According to transition-state theory on HSE06-D3(BJ)//r2SCAN+rVV10, the reaction Ru(tmm)(CO)3 → Ru(tmm)(CO)2* + CO (Ru(tmm)(CO)3 = tricarbonyl(trimethylenemethane)ruthenium) at a full inhibitor layer of butyltrihydroxysilane (bound by Si(nBu)(OH)3 → SiC4H11O3* + H*; 2.8 per nm²) on methyl-terminated amorphous SiO2 with residual OH (2.8 Si-CH3 and 1.4 OH per nm²), a model of SiOCH (lateral cell area 1.45 nm², under 10 Pa of gas) (remark: not checked against measurements; a surface atom is drawn up, over an unknown barrier; an unconfirmed saddle; one patch of a glass that a learned potential made; the slab may have a lower form; with estimated vibrations) has a log10 of the rate constant from the adsorbed state in s⁻¹ at 250 °C of -7.7.
At the transition-state theory on HSE06-D3(BJ)//r2SCAN+rVV10 level, the reaction RuO4 → RuO4* (in which the surface's Si-N bond parts) at a full inhibitor layer of methanesulfonic acid (bound by MeSO3H + NH2* → CH3SO3* + NH3; 3.4 per nm²), less one molecule per cell, on amorphous Si3N4 with 4.3 NH2 and 4.3 NH per 100 Å² of surface (lateral cell area 1.16 nm², under 10 Pa of gas) (remark: not checked against measurements; a structure isn't fully relaxed; from a constrained structure, not a true saddle; its edge-sharing tetrahedra may be unusually reactive; one patch of a glass that a learned potential made; the slab has a lower form; with estimated vibrations) shows a log10 of the rate constant from the adsorbed state in s⁻¹ at 250 °C of -21.7.